Calculated properties

At the r2SCAN+U, at the ground state's structure level, CsBaBr3 in Pnma shows an estimated E_CBM − E_5d for Eu²⁺ of 0.84 eV.